Within r²SCAN, indium interstitial migration in bixbyite Y<sub>2</sub>O<sub>3</sub> (path: the lowest for long-range travel, charge +3) (remark: a rival form or path lies close; not checked against measurements) is found to have an E<sub>m</sub>(ΔV/V<sub>0</sub> = -1.5%, hydrostatic strain) of 1.551 eV, an E<sub>m</sub>(ΔV/V<sub>0</sub> = +1.5%, hydrostatic strain) of 1.380 eV, an activation energy for migration in the most favorable orientation, (001) biaxial strain of -2% of 1.355 eV, an activation energy for migration in the most favorable orientation, (001) biaxial strain of +2% of 0.975 eV, a lowest migration barrier over all orientations with uniaxial stress along [110] giving -1% strain of 1.397 eV and a lowest migration barrier over all orientations with uniaxial stress along [110] giving +1% strain of 1.284 eV.